Calculated properties

Compound & Symmetry & Case & Functional & Remark & Result \\
\hline
Hf5Ru4Zn & P4/mmm & (110) surface, 9.1 Å film & HSE06 & - & work function φ 4.40 eV \\
orthorhombic CdHgTe2(100) surface & Pnma, no. 62 & film 11.6 angstroms in thickness & HSE06 & - & calculated direct band gap 1.605 eV \\
orthorhombic InGaSbBi & I2_12_12_1, no. 24 & - & HSE06 & - & calculated E_gap 0.00 eV \\
Pb2HgO2Cl2 & C2/m & sheet, 2 layers & rev-vdW-DF2 & - & electron affinity (EA) 3.64 eV \\
monoclinic H4MnSOCl2 & C2, no. 5 & - & SCAN & - & calculated E_gap 2.92 eV \\
LiTiP2O7 & P21 & As substituting for P (site 2 of 2), 1 in 8 & PET-OMat-S (machine-learned potential) & - & energy of substitution 2.42 eV \\
trigonal Ge4Si5C3 & P3m1, no. 156 & - & GFN1-xTB (tight binding) & - & average DOS within approximately ±0.4 eV of the Fermi level 0.136 states/eV per atom \\
monoclinic Cd2Sn2PAs3 & C2, no. 5 & Tl at the Cd position (TlCd), substituted fraction x = 1/8 & HSE06 & - & calculated energy gap between occupied and unoccupied states 0.000 eV \\
tetragonal Ta4Rh5In(110) surface & P4/mmm, no. 123 & film 6.1 angstroms in thickness & PBEsol & - & average DOS within approximately ±0.2 eV of the Fermi level 0.821 states/eV per atom \\
TaNb2C3 & P4/nmm & (100) surface, 4.7 Å film & HSE06 & - & average DOS within approximately ±0.2 eV of the Fermi level 0.425 states/eV per atom \\
tetragonal Pt8Te(001) surface & I4/mmm, no. 139 & film 7.9 angstroms in thickness & r2SCAN+SOC & - & average DOS within approximately ±0.2 eV of the Fermi level 1.099 states/eV per atom \\
monoclinic Ba2AuN2 & C2/c, no. 15 & - & PBEsol & - & mean atomic volume 23.6 A^3/atom \\
tetragonal HfNi2Si2(100) surface & I4/mmm, no. 139 & film 7.4 angstroms in thickness & PBEsol & - & work function φ 4.76 eV \\
tetragonal zirconium germanate(101) surface & I4_1/a, no. 88 & film 4.4 angstroms in thickness & TASK & - & calculated E_gap 4.70 eV \\
rhombohedral Pd5In & R32, no. 155 & Zn at the Pd position (ZnPd) (next to 2 In and 10 Pd), substituted fraction x = 1/20 & HSE06 & doubtful & average DOS within approximately ±0.4 eV of the Fermi level 0.369 states/eV per atom \\
trigonal TlCdCrCl6(11-20) surface & P312, no. 149 & film 6.5 angstroms in thickness & HSE06 & - & net spin moment 0.33 μB/atom \\
B2 RuAl & Pm-3m & As substituting for Ru, 3.7% As & r2SCAN & - & average DOS within approximately ±0.4 eV of the Fermi level 0.683 states/eV per atom \\
In2Ga2Al2P3Sb2As & P1 & - & PBEsol & - & E_form -0.19 eV/atom \\
Ca2YAg & P4mm & (110) surface, 12.9 Å film & r2SCAN+SOC & doubtful: it includes the strain energy of another functional's geometry & surface energy σ 0.67 J/m^2 \\
orthorhombic Sc3Cu(010) surface & Immm, no. 71 & film 9.5 angstroms in thickness & HSE06 & doubtful: it includes the strain energy of another functional's geometry & surface energy σ 1.20 J/m^2 \\
Sc2HfRu3 & P-3m1 & neutral Ru vacancy (next to 3 Hf and 5 Sc), 36-atom cell, from the pure elements & PET-MAD-S 1.6 (machine-learned potential) & - & ΔEf 1.46 eV \\
monoclinic CaSb3 & C2/m, no. 12 & neutral Sb self-interstitial (Sb(i)), 32-atom cell, Sb-rich growth conditions & HSE06 & doubtful: it includes the strain energy of another functional's geometry & ΔEf 1.62 eV \\
monoclinic PtSn2(010) surface & P2_1/c, no. 14 & film 13.1 angstroms in thickness & HSE06 & doubtful: it includes the strain energy of another functional's geometry & surface energy σ 0.84 J/m^2 \\
monoclinic BaCu2InSe3S & Cm, no. 8 & - & PBEsol & - & average DOS within approximately ±0.4 eV of the Fermi level 0.314 states/eV per atom; alloy formation enthalpy from the I-42m parent compounds BaCu2InS4 and BaCu2InSe4 3.662 meV/atom \\
tetragonal MnGe2 & I4/mcm, no. 140 & Zn at the Mn position (ZnMn), substituted fraction x = 1/8 & PBEsol+DMFT & doubtful: the result may owe much to the strain of another method's geometry & long-time d-shell moment in the paramagnet (maximum over sites) 2.782 μB; largest instantaneous d-shell magnetic moment 3.142 μB \\
Zr2O & - & slab model of the (010) surface, ≈8 Å thick, Zr → Ti substitution at the outermost Zr sites & r2SCAN & - & work function φ 3.43 eV \\
tetragonal Al2PAs & I-42d, no. 122 & - & PET-MAD-S 1.6 (machine-learned potential) & - & Debye temperature ΘD from the average sound velocity 447.7 K \\
rhombohedral Ta2W5(0001) surface & R-3m, no. 166 & film 19.3 angstroms in thickness & HSE06 & - & calculated E_gap 0.00 eV \\
cubic Hg4PoTe3 & Pm-3m, no. 221 & - & r2SCAN & - & calculated E_gap 0.00 eV \\
orthorhombic La2Pd2Cu & Immm, no. 71 & - & PET-OMat-S (machine-learned potential) & without LO-TO splitting & highest Γ-point phonon frequency 166 1/cm \\
rhombohedral Cd7Se3Te4 & R3m, no. 160 & - & r2SCAN+D4 & - & calculated largest eigenvalue gap in the neighborhood of the Fermi level 0.671 eV; calculated energy gap between occupied and unoccupied states 0.671 eV \\
orthorhombic GaAl3PAs3 & Amm2, no. 38 & Pb at the Al position (PbAl) (next to 4 As), substituted fraction x = 1/18 & PBEsol & doubtful: it relaxed to a cell whose proportions differ from the given one's by over 8% & calculated largest eigenvalue gap in the neighborhood of the Fermi level 1.053 eV; calculated energy gap between occupied and unoccupied states 0.000 eV \\